According to DFT (r2SCAN), Pt₂Ti₉N₈ (space group I4/mmm, no. 139) has a V/N of 10.6 Å^3/atom.
According to r²SCAN+rVV10, CsIr2B2 (space group I4/mmm) has a crystal density of 8.82 g cm⁻³, a formation energy with respect to competing phases of -72 meV atom⁻¹, a cohesive energy of 5.97 eV atom⁻¹ and a DOS at EF of 0.27 per eV per atom.
According to HSE06+D3, RhAs₁₁S₁₂Br₁₂ (space group P1, no. 1) has a computed band gap in the presence of spin-orbit coupling of 2.22 eV, a crystal density of 4.45 g cm⁻³ and a formation energy with respect to competing phases of 53 meV atom⁻¹.
At the r²SCAN+rVV10 level, La₂Th (space group R3̄m, no. 166) (NSP calculation) shows a shear modulus of elasticity of 12.8 GPa and a Young's modulus of 34.2 GPa.
According to r²SCAN+rVV10, CsMgScS₃ (space group Cmcm, no. 63) has a formation energy from the elements of -1.88 eV atom⁻¹.
At the r²SCAN+U level, MnTi₃GeO₁₀ (space group C2/m, no. 12) shows a V/N of 11.0 Å^3/atom.
According to DFT (r2SCAN), UCrC₂ (space group Pnma, no. 62) has a V/N of 11.7 Å^3/atom.
According to hybrid DFT (HSE06), MgZnS₂ (space group Pna2₁, no. 33) has a computed bandgap of 3.97 eV.
At the DFT (r2SCAN) level, Ta₄Zn (space group P2₁/m, no. 11) shows a shear modulus of elasticity of 56 GPa and a Young's modulus of 151 GPa.
At the G₀W₀@r²SCAN (with r²SCAN's spin-orbit coupling added) level, Ca₃HfZrO₇ (space group P2₁, no. 4) shows a computed direct QP gap (G₀W₀+SOC) of 6.73 eV and a computed minimum direct gap minus fundamental gap from G0W0 with spin-orbit coupling of 0.08 eV.
At the DFT (r2SCAN) level, LuScMg₄Rh₄ (space group Cmmm, no. 65) shows a shear modulus of elasticity of 50 GPa and a Young's modulus of 126 GPa.
At the DFT (r2SCAN) level, the (010) facet of Ti₃BeGe₄Sb₂ (space group Cmcm, no. 63) shows a workfunction of 5.32 eV.
At the DFT (r2SCAN) level, La₆PdGa₂ (space group P6̄2m, no. 189) shows a crystal density of 6.70 g cm⁻³, a formation energy with respect to competing phases of 25 meV atom⁻¹, a cohesive energy of 4.21 eV atom⁻¹ and a DOS at EF of 0.65 per eV per atom.
At the r²SCAN+rVV10 level, the (101) facet of Rb₄NaVWO₄F₈ (space group Pmm2, no. 25) (remark: perhaps lowered by a distortion) shows a surface energy γ of 0.42 J m⁻².
At the RPBE level, the (211) surface of Ca6ZrO8 (space group Fm-3m) shows a RPBE molecular adsorption energy of CH₄ of -0.13 eV.
According to r²SCAN+rVV10, KHf₃O₂N₂ (space group R3̄m, no. 166) has a computed bandgap of 0.00 eV.
At the RPBE level, the (001) surface of MgHf3Zn2Al18 (space group Pmm2) (slab: large) shows a RPBE adsorption energy of H of 0.20 eV, a RPBE adsorption energy of N of -0.92 eV and a DFT-RPBE ΔΔE_ads(H − N) of 1.12 eV.
At the DFT (r2SCAN) level, CdPdIn₂Te₄ (space group I4̄2m, no. 121) shows a formation energy from the elements of -0.40 eV atom⁻¹.
At the DFT (r2SCAN) level, Ni₆PtGa (space group Fm3̄m, no. 225) shows a computed bandgap of 0.00 eV.
According to DFT (r2SCAN), the (101̄4) facet of TiBeB (space group P6₃/mmc, no. 194) has a surface energy γ of 2.84 J m⁻².
According to DFT (r2SCAN), the (111) facet of V₃Ru (space group Fm3̄m, no. 225) has a workfunction of 3.70 eV.
At the r²SCAN+D4 level, Bi3Sb (space group R-3m) shows a mean surface energy of the equilibrium morphology of 0.34 J m⁻², a surface area fraction of the dominant form on the equilibrium crystal shape of 58 %, an equilibrium morphology flatness of 1.47, a crystal elongation from the Wulff construction of 1, a Wadell sphericity of the Wulff polyhedron of 0.86 and an E_f of a 5 nm nanoparticle of 0.104 eV atom⁻¹.
At the DFT (r2SCAN) level, Ba₂Pd₅Ge₄ (space group Cmce, no. 64) shows a K0 of 84 GPa.
At the SCAN level, wurtzite GaAs (space group P63mc) shows a formation energy from the elements of -0.37 eV atom⁻¹. Experiment gives GaAs (zincblende, F-43m) a formation enthalpy of -74.1 kJ/mol, or -0.384 eV/atom (298.15 K).
According to DFT (r2SCAN), NaSr₄SnSe₂S₂ (space group Pmmn, no. 59) has a shear modulus of elasticity of 23 GPa and a Young's modulus of 58 GPa.
At the r²SCAN+rVV10 level, Ge5NbOF15 (space group P1) shows a formation energy from the elements of -2.56 eV atom⁻¹.
According to DFT (r2SCAN), Tl₁₂Ru₁₂O₄₁ (space group Imm2, no. 44) has a shear modulus of elasticity of 80 GPa and a Young's modulus of 207 GPa.
According to DFT (r2SCAN), Hf₂Ta₃Si₄ (space group Pnma, no. 62) has a computed bandgap of 0.00 eV.
At the r²SCAN+rVV10 level, AsO (space group P21/c) shows a K0 of 28 GPa.
At the DFT (r2SCAN) level, the (013) facet of CeThZr₄N₈ (space group Amm2, no. 38) shows a surface energy γ of 1.32 J m⁻².
At the r²SCAN+rVV10 level, La₃NBr₃ (space group I4₁32, no. 214) shows a shear modulus of elasticity of 28 GPa and a Young's modulus of 71 GPa.
At the r²SCAN, against HSE06's band edges level, substitutional B on the Ge site (BGe) in MgAl₃GeN₅ (space group Cmc2₁, no. 36) shows an acceptor level position above Ev of 0.93 eV and an ionisation energy of the defect's deepest level with respect to the closer band edge of 0.93 eV.